Simulation summary

Bi$_{2}$PbRa$_{2}$ [No. 71] by isotropic Eliashberg theory in PBEsol → superconducting temperature by isotropic Eliashberg theory 2.8 K
delafossite CuGaO2 [R-3m] by r2SCAN, averaged at 300 K → mean hole mass 2.097 mₑ